DFT results

With PET-OMat-S (machine-learned potential), we obtain for ordered In0.6Al0.4N (R3m) an E_form of -0.4 eV per atom.